DFT results

We ran r²SCAN-D4//ωB97X-D3(BJ) on the gas-phase dissociative electron attachment e⁻ + AlH(OiPr) → AlH⁻ + OiPr (remark: not checked against measurements) and found that its 0 K thermochemical limit for the reaction is 3.21 eV.
We ran B3LYP-D4/C-PCM with no outer waters on the [Au(C₂H₃N₃)(H₂O)₃]3+ cation in aqueous media (square planar, singlet, ligand bound by 1 ring N, protonated at ring N; ligand, in any protonation state: 1,2,4-triazole) and found that its length of the bond between Au and the ring N of the ligand is 1.986 Å, its shortest Au–OH2 bond length is 2.008 Å and its longest Au–O(H2O) bond is 2.035 Å.
We ran r²SCAN+rVV10 on a short-circuited metal-ferroelectric-metal capacitor of P4mm BaTiO₃(001) with SrO-terminated SrRuO₃(001) as the metal (17 cation planes thick, ending in TiO2, cubic perovskite SrRuO3 strained to fit the film, abrupt single-domain model, with Zr in place of all the outermost cations at its top interface, polarized away from the top interface, planes counted from the interface that the polarization points away from) (remark: not checked against measurements) and found that its average cation charge from Bader analysis in cation layer 7 is 2.30 e, its average cation charge from Bader analysis in cation layer 8 is 1.56 e, its average cation charge from Bader analysis in cation layer 9 is 2.30 e, its average cation charge from Bader analysis in cation layer 10 is 1.56 e, its average cation charge from Bader analysis in cation layer 11 is 2.30 e and its average cation charge from Bader analysis in cation layer 12 is 1.56 e.
We ran transition-state theory on rev-vdW-DF2//r²SCAN+rVV10 on the reaction [C4H7O]* + Hf(NMe2)4 → NMe2* + [C4H7O]Hf(NMe2)3* (Hf(NMe2)4 = tetrakis(dimethylamido)hafnium) at a full inhibitor layer of butanal (bound by butanal → C4H7O* + ½ H2; 5.6 per nm²), less one molecule per cell, on clean (100) surface of TiN (1.78 nm² surface unit cell, gas-phase pressure of 10 Pa) (remark: not checked against measurements; an unconfirmed saddle; with estimated vibrations) and found that its common logarithm of the forward reaction rate coefficient (per second, from the adsorbed state) at 250 °C is -10.3.
We ran harmonic transition-state theory on r²SCAN+rVV10//rev-vdW-DF2 on the reaction ZrI4* + SiCl3* → ZrI3* + SiCl3I* on Si-terminated ZrSi2(021) (axes c < a < b) (remark: the same calculation in rev-vdW-DF2 missed its lab check on barriers; close to its periodic image, so may depend on the cell's size) and found that its log10 of the forward rate coefficient in s⁻¹ per surface site at 200 °C, for unit coverages of the reactants is 1.6, its log10 of the forward rate coefficient in s⁻¹ per surface site at 300 °C, for unit coverages of the reactants is 3.7 and its log10 of the forward rate coefficient in s⁻¹ per surface site at 400 °C, for unit coverages of the reactants is 5.2.
When the bcc Mo Σ17(530)/[001] symmetric tilt GB with Ru solute atoms (1.15 solute atoms/nm²) is calculated with r²SCAN (remark: this method missed its lab check), the minimum segregation energy over all sites, relative to the most stable bulk Mo site (negative if bound) is -1.11 eV.
When the aqueous cleavage of the B-N bond of B(OH)2-NHBH2 (a cluster model of boron nitride) by HF2⁻ (1 M etchant, 3 more waters treated explicitly, associative channel) is calculated with LC-ωPBE-D3(BJ)/SMD//B3LYP-D4 (remark: this method missed its lab check; in ωB97M-V/SMD it lies below a neighboring minimum, so is no barrier from that side), the relative Gibbs energy of TS3 (B-N scission, 25 °C, separated reactants = 0) is 63.9 kJ/mol.
We ran r²SCAN+rVV10 on a Si dangling bond (backed by three O) near the interface of SiO2 on the polar faces of 4H-SiC (4.6 Å into the amorphous SiO2 from interface 1, the Si face, (0001), of 4H-SiC against SiO2, total charge 0, reaction: Si-F + H2O → Si-OH + HF) (remark: one path at one site in one model; not checked against measurements) and found that its reaction energy, ΔE is 0.42 eV.
We ran LAK on r²SCAN geometries on a Ga atom (bonded to 4 O at 1.82 to 1.90 Å) (the lower in coupling of 2 such) in amorphous Ga2O3 (defect-free, quenched sample 1) (remark: such values missed their lab check; a learned potential made the glass) and found that its C_Q(⁷¹Ga) is 16.8 MHz.
We ran rev-vdW-DF2 on the reaction Ru(chd)(CO)3(g) + 3/2 O2(g) → Ru(s) + C6H6(g) + 3 CO2(g) + H2(g) (chd: 1,3-cyclohexadiene) (remark: this method missed its lab check, putting depositions too far uphill) and found that its ΔEel for the reaction is -6.98 eV, its free energy of reaction, ΔGr, at 200 °C and a partial pressure of 1 bar for each gas is -8.48 eV, its free energy of reaction, ΔGr, at 300 °C and a partial pressure of 1 bar for each gas is -8.76 eV and its free energy of reaction, ΔGr, at 400 °C and a partial pressure of 1 bar for each gas is -9.03 eV.
When a parallel bilayer of InSe in AbbA BccB stacking (at +4% biaxial strain, sites lettered from the bottom, anions in capitals) is calculated with rev-vdW-DF2 with spin-orbit coupling (remark: not checked against measurements), the valence band maximum with respect to the top-side vacuum level, at 0.20 of the Γ→K distance is -5.674 eV, the fraction of the VBM probability density in layer 1 from the bottom is 52 %, the fraction of the VBM probability density in layer 2 from the bottom is 48 %, the EC(Γ) − E_vac,top is -5.303 eV, the projected weight of the lowest-energy conduction band state on layer 1 from the bottom is 46 % and the projected weight of the lowest-energy conduction band state on layer 2 from the bottom is 54 %.
When the acetic acid attack in water that cleaves the Ga–O bond of a Ga(OH)₂(H₂O)-OGa(OH)₂(H₂O) cluster used to model Ga₂O₃ (1 M etchant, 3 more waters treated explicitly, bond from the metal to the incoming group forms first) is calculated with LC-ωPBE-D3(BJ)/SMD//B3LYP-D4 (remark: this method missed its lab check; the change with temperature is unreliable; the metal has fewer neighbors than in many solids, so may react far more easily than its film; the metal may hold too few waters; ωB97M-V's barriers on metals are below measured ones; forms with a further bridge, which can be much lower, were left out), the lg(k/s⁻¹) per bond from Eyring theory at 80 °C and c(etchant) = 1 mol/L is 6.6.